## orthorhombic C3H20N4Te10 (Fmm2)
B1WC results
calculated minimum direct band gap: 1.331 eV

## MgHg6Te7 (R3m)
B1WC results
calculated minimum direct band gap: 0.281 eV

## tetragonal Co5Sb5V4 (I-4), (100) biaxial strain, ε = -1%
DFT-HSE06 results
calculated minimum direct band gap: 1.715 eV

## Xe (Im-3m), at 1 GPa
LMBJ results
calculated minimum direct band gap: 8.586 eV
experiment: Xe (solid, Fm-3m) at ambient pressure: band gap 9.3 eV (55 K)

## ilmenite-type LiNbO3 (R-3), +0.75% uniaxial strain along [1-100]
QSGW results
calculated minimum direct band gap: 6.969 eV
experiment: unstrained LiNbO3 (R3c): smallest direct gap 4.3 eV (single crystal, 298 K, direct transition)

## tetragonal Br2O6Sb4Sr (I4/mmm), +1.5% (001) biaxial strain, out-of-plane dimension fixed
HISS+SOC results
calculated minimum direct band gap: 1.791 eV

## cubic yttrium disilicate (Fd-3m), -1% strain applied along the [110] axis
SCAN results
calculated minimum direct band gap: 5.647 eV

## antifluorite rubidium oxide, at p = 1 GPa
evGW@r2SCAN results
calculated minimum direct band gap: 4.448 eV

## monoclinic NiP6Sr (C2/m)
DFT-HSE06 results
calculated minimum direct band gap: 0.917 eV

## SbSeCl (P63mc)
QSGW results
calculated minimum direct band gap: 2.042 eV

## GeBi2Te4 (R-3m), +1% biaxial strain in the (10-10) plane
DSH results
calculated minimum direct band gap: 0.965 eV
experiment: unstrained GeBi2Te4 (R-3m): band gap 0.18 eV

## monoclinic C6H8N8O8 (C2/m)
r2SCAN+D3(BJ) results
calculated minimum direct band gap: 1.443 eV

## SrLiP (P63/mmc)
DD-RSH-CAM results
calculated minimum direct band gap: 2.209 eV

## CaAt2 (P-3m1)
HSE06+D3 results
calculated minimum direct band gap: 3.911 eV
G_VRH: 5.28 GPa
Hill-averaged Young's modulus: 13.36 GPa
C11: 26.47 GPa
C12: 6.90 GPa
C13: 4.05 GPa

## tetragonal Cu2NaS4V (P-42m)
DFT-HSE06 results
calculated minimum direct band gap: 2.186 eV

## cubic F3HLi4 (Pm-3m), +1.5% strain applied along the [111] axis
TPSSh results
calculated minimum direct band gap: 8.264 eV

## orthorhombic AsGa6P5 (C222), -0.8% strain applied along the [010] axis
DFT-PBEsol results
calculated minimum direct band gap: 1.352 eV

## rhombohedral Cd3HgTe8Zn4 (R3m)
DD-r2SCANH results
calculated minimum direct band gap: 1.273 eV

## orthorhombic Ag2Br4Zn (Aem2), same cell size and shape as Ag2ZnCl4
DFT-HSE06 results
calculated minimum direct band gap: 2.460 eV

## tetragonal O5Pb3Si (I4/mcm)
RS-DDH results
calculated minimum direct band gap: 2.920 eV

## PbGeBr4 (C2/m)
r2SCAN+rVV10 results
calculated minimum direct band gap: 2.529 eV

## orthorhombic germanium diselenide (Fdd2)
DFT-HSE06 results
calculated minimum direct band gap: 2.624 eV
experiment: GeSe2 (P21/c): band gap 2.5 eV (crystalline)

## triclinic C9H5N (P-1)
GW (G₀W₀@r2SCAN) results
calculated minimum direct band gap: 5.296 eV

## tetragonal As2BiCd4K4Sb (I4mm), -3.6% (110) biaxial strain, out-of-plane dimension fixed
HSEsol results
calculated minimum direct band gap: 0.523 eV

## monoclinic CuS3SnY (P21/m), (001) biaxial strain, ε = -1.5%
DFT-HSE06 results
calculated minimum direct band gap: 2.333 eV
energy difference ΔE with respect to the unstrained lattice: 2.654 meV atom⁻¹
avg. in-plane stress (+ = tension): -1.308 GPa

## Au2CdSiSe4 (Pmn21)
vdW-DF results
calculated minimum direct band gap: 1.274 eV

## tetragonal BeCaO2 (I-42d)
DFT-HSE06 results
calculated minimum direct band gap: 6.698 eV
optical transition energy (median): 11.98 eV

## In2Ga2BAs5 (Cm), +1% uniaxial strain along [100]
DFT-r2SCAN results
calculated minimum direct band gap: 0.393 eV

## orthorhombic SnTe4Ti (Cmc21)
r2SCAN+rVV10 results
calculated minimum direct band gap: 0.272 eV

## α-carbon tetrafluoride, at p = 8 GPa
CAM-B3LYP results
calculated minimum direct band gap: 16.36 eV

## triclinic C36H30S6 (P-1)
DFT (LDA) results
calculated minimum direct band gap: 1.220 eV

## alpha-PbO2-type magnesium hydride, +1.6% strain along [010], no Poisson relaxation
DFT-HSE06 results
calculated minimum direct band gap: 4.964 eV
directional harmonic mean hole mass ⟨1/mh*⟩⁻¹: 1.087 mₑ
energy difference ΔE with respect to the unstrained lattice: 0.601 meV atom⁻¹
stress along the uniaxial loading direction (positive for tension): 1.410 GPa